DFT results

compound, symmetry, functional, result
Zr3Te, "P42/n, No. 86", r²SCAN, ρ 7.27 g/cm^3; E_hull (compound itself excluded from the hull) 13 meV atom⁻¹; atomization energy per atom 5.40 eV atom⁻¹; electronic density of states at the Fermi level N(EF) 0.75 per eV per atom
Ti7N8, "Fm-3m, No. 225", r²SCAN, ρ 5.01 g/cm^3; E_hull (compound itself excluded from the hull) 27 meV atom⁻¹; atomization energy per atom 6.56 eV atom⁻¹; electronic density of states at the Fermi level N(EF) 0.33 per eV per atom
K2La2AlNb2O10, "I4/mmm, No. 139", r²SCAN, ρ 5.31 g/cm^3; E_hull (compound itself excluded from the hull) 20 meV atom⁻¹; atomization energy per atom 6.32 eV atom⁻¹; electronic density of states at the Fermi level N(EF) 0.07 per eV per atom
RhHg2, "P4/mmm, No. 123", rev-vdW-DF2, ρ 13.03 g/cm^3; E_hull (compound itself excluded from the hull) 27 meV atom⁻¹; electronic density of states at the Fermi level N(EF) 0.34 per eV per atom
MoAlB4, P6/mmm, r²SCAN, ρ 5.36 g/cm^3; E_hull (compound itself excluded from the hull) 85 meV atom⁻¹; atomization energy per atom 5.84 eV atom⁻¹; electronic density of states at the Fermi level N(EF) 0.38 per eV per atom
NaLaMgTeO6, Pc, r²SCAN, ρ 5.66 g/cm^3; E_hull (compound itself excluded from the hull) 9 meV atom⁻¹; atomization energy per atom 5.01 eV atom⁻¹
Al2SnO4, "Cm, No. 8", r²SCAN, ρ 4.12 g/cm^3; atomization energy per atom 5.70 eV atom⁻¹
Zn2Ge2Te5, "P-3m1, No. 164", r2SCAN+rVV10, ρ 5.90 g/cm^3; atomization energy per atom 2.80 eV atom⁻¹; electronic density of states at the Fermi level N(EF) 0.469 per eV per atom